Simulation summary

PBEsol predicts that monoclinic Sr₂CaMgCu₄As₄ (C2/m) has a minimum optical phonon frequency ω_min at the Γ point (imaginary modes negative) of 66.88 cm^-1.
HSE06+D3 gives C8H26Al2N4 (P-1) (+2% biaxial strain in the (001) plane, other dimensions held) a theoretical band gap of 4.99 eV.
evGW0@PBEsol predicts that tetragonal ordered CsBa₀.₅Sr₀.₅TeF (P4mm) has a theoretical band gap of 2.61 eV.
PBEsol predicts that ZrSn2O6 (P-31m) has a cell volume per atom of 12.2 A^3/atom.
SevenNet-0 (machine-learned potential) gives rhombohedral ordered Sn₀.₄Si₀.₂Ge₀.₄ (R3m) a G_VRH of 11.32 GPa, an E_Hill of 31.30 GPa, a C11 of 57.75 GPa, a C12 of 36.86 GPa, a C13 of 36.32 GPa and a C33 of 65.46 GPa.
PBEsol gives tetragonal SiC (P4̄m2) (-0.5% biaxial strain in the (001) plane) an electronic DOS in a window of about ±0.2 eV centered on the Fermi energy of 0.232 states/eV per atom.
SevenNet-0 (machine-learned potential) predicts that cubic Cd₃SnO (Pm3̄m) (on the lattice of Ca3SnO) has a C11 of 49.27 GPa, a C12 of 45.07 GPa and a C44 of -4.55 GPa.
PBEsol gives TaWCr2C4 (C2/m) a D_calc of 11.22 g/cm^3, a mean NN distance of 2.048 Å, a unit-cell edge length a of 9.670 Å, a cell parameter along the b axis of 3.039 Å, a c-axis length of 5.290 Å and a β (conventional cell) of 100.3 °.